We ran HSE on the (100) Pd$_6$Ca$_2$Sb surface (space group C2/m) (9.5 Å thick) (remark: doubtful: it includes the strain energy of another functional's geometry) and found that its specific surface energy is 1.04 J m-2.